Calculated properties

* Cu<sub>5</sub>O<sub>5</sub>N (P-1, triclinic): r²SCAN+U+rVV10 lowest energy among non-FM spin configurations, referenced to FM -50 meV per magnetic atom
* cesium tin telluride (Cs<sub>2</sub>SnTe<sub>3</sub>) (C2/m, monoclinic): HSE06 calculated smallest valence-to-conduction band separation at the same k-point 1.73 eV, calculated band gap including spin-orbit coupling 1.51 eV
* lithium magnesium aluminum telluride (Li<sub>2</sub>MgAl<sub>4</sub>Te<sub>8</sub>) (C2, monoclinic): HSE06 calculated energy gap 2.75 eV
* SrMg9Pd3 (C2/m), (010) surface: RPBE RPBE-calculated hydrogen adsorption energy ΔE_H* -0.20 eV, CO adsorption energy using the revised PBE functional of Hammer, Hansen and Nørskov -0.86 eV, difference in adsorption energy (H minus CO) calculated with the RPBE functional 0.66 eV